| formula | symmetry | method | average volume per atom [Å³/atom] |
|---|---|---|---|
| ordered ReS1.25Se0.5Te0.25 | P3m1 | r2SCAN+D3(BJ) | 19.3 |